r2SCAN gives Ta2Mn3Au in P6_3/mmc a cell length a of 4.816 Å, a c of 8.313 Å, a theoretical density of 14.39 g/cm^3, an average nearest-neighbor distance of 2.472 Å and a mean Au–neighbor distance (12 nearest neighbors) of 2.707 Å.
r2SCAN+D3(BJ) gives Mo3ReS6Te2 in P1 a cell length a of 3.230 Å, a lattice parameter b of 5.639 Å and a c of 13.40 Å.
r2SCAN gives Sc3InN4 in I4/mmm a cell length a of 4.547 Å and a c of 9.123 Å.
HSE06 predicts that an Os atom occupying a Ru lattice site in CaRuO4 in I4_1/amd (site fraction 1/8) has a cell length a of 7.393 Å, a c of 6.540 Å, an average of the 4 shortest interatomic distances from the doping site of 1.776 Å and a change in average atomic volume of 0.228 %.
r2SCAN gives a Rh atom occupying a Co lattice site in CaCoSi in P4/nmm (site fraction 1/8) a cell length a of 3.899 Å, a c of 7.556 Å, an average of the 4 shortest interatomic distances from the doping site of 2.347 Å and a change in average atomic volume of 0.021 %.
r2SCAN gives MgNi2Si2 in I4/mmm a cell length a of 3.811 Å, a c of 9.525 Å, a theoretical density of 4.749 g/cm^3, an average nearest-neighbor distance of 2.397 Å and a shortest interatomic distance of 2.263 Å.
r2SCAN predicts that SrPd2Ga5 in Immm has a cell length a of 4.123 Å, a lattice parameter b of 7.219 Å and a c of 10.09 Å.
r2SCAN gives Mg substituting for Co in C15 TiCo2 in Fd-3m (1 in 16) a cell length a of 6.634 Å, an average of the 6 shortest interatomic distances from the doping site of 2.406 Å and a change in average atomic volume of 2.567 %.
r2SCAN gives Ti3CoAl8 in P2/m a cell length a of 5.540 Å, a lattice parameter b of 3.904 Å and a c of 8.654 Å.
r2SCAN gives I substituting for Se in Pd5HgSe in P4/mmm (1 in 4) a cell length a of 4.063 Å, a c of 7.188 Å, an average of the 8 shortest interatomic distances from the doping site of 2.649 Å and a change in average atomic volume of 2.255 %.
r2SCAN gives Ta substituting for Sc (site 3 of 3) in YSc3Cu4 in P4/mmm (1 in 12) a cell length a of 4.644 Å, a c of 6.596 Å, an average of the 8 shortest interatomic distances from the doping site of 2.625 Å and a change in average atomic volume of -0.707 %.
r2SCAN+rVV10 predicts that a Br atom occupying a Te lattice site (next to 3 Mo) in WMo3S2Te6 in Imm2 (site fraction 1/12) has a cell length a of 3.454 Å, a lattice parameter b of 27.94 Å, a c of 5.942 Å, an average of the 3 shortest interatomic distances from the doping site of 2.678 Å and a change in average atomic volume of -0.552 %.
r2SCAN predicts that Nb2Mn3Al in P6_3/mmc has a cell length a of 4.965 Å, a c of 8.055 Å, a theoretical density of 7.292 g/cm^3, an average nearest-neighbor distance of 2.584 Å and a mean Mn–neighbor distance (12 nearest neighbors) of 2.692 Å.
r2SCAN predicts that MgZn2O3 in Cc has a cell length a of 5.576 Å, a lattice parameter b of 9.649 Å and a c of 5.587 Å.
r2SCAN predicts that an Au atom occupying a Cu lattice site in HfCu2 in P6/mmm (site fraction 1/24) has a cell length a of 4.254 Å, a c of 2.860 Å, an average of the 3 shortest interatomic distances from the doping site of 2.539 Å and a change in average atomic volume of 1.124 %.
r2SCAN predicts that ScPdAg in Cmcm has a cell length a of 3.502 Å, a lattice parameter b of 13.87 Å, a c of 4.326 Å, a theoretical density of 8.197 g/cm^3, an average nearest-neighbor distance of 2.794 Å and a shortest interatomic distance of 2.793 Å.